First-principles data

At the r2SCAN+rVV10 level, a top Hf atom (originally bonded to 6 F; already out on the surface, 6.3 Å from its lattice site) carrying 1 DME (DME = 1,2-dimethoxyethane) on fluorinated m-HfO2(-111) with 18.3 F/nm² (in a rebuilt form of the surface, 1.31 nm² cell) (remark: includes a rearrangement of the surface; the surface has many rebuilt forms, and lower ones may exist; the surface is metastable, as it has a lower form) shows an atomic charge of Hf from Bader analysis of 2.86 e, a combined Bader charge of the ligands of 0.21 e, an outward displacement of the Hf atom of -0.08 Å, a shortest bond distance from the Hf atom to the surface of 2.12 Å and a CN of Hf to the surface (remaining bonds, excluding ligands) of 3.